First-principles data

With LDA, we obtain for barium-doped Hf0.5Zr0.5O2 in the polar Pca2_1 phase, Ba on 6.25% of cation sites with compensating V_O on 3.12% of O sites ((111) film with ε_xx = ε_yy = -2% in the film plane, one quasirandom Hf15Zr15Ba2O62 supercell, monodomain, index 1 for the long axis, index 3 for the polarization direction relative to fluorite) (remark: not checked against measurements) a piezoelectric charge constant d33,f of a clamped film, perpendicular to the film plane of -7.69 pm/V.
With PBEsol, we obtain for polar orthorhombic (Pca21) Hf0.5Zr0.5O2 ((001) film at -2% biaxial strain, one quasi-random Hf16Zr16O64 cell, single domain, axis 1 the long one and 3 along the polarization as counted from fluorite) (remark: not checked against measurements) a piezoelectric charge constant d33,f of a clamped film, perpendicular to the film plane of -2.01 pm/V.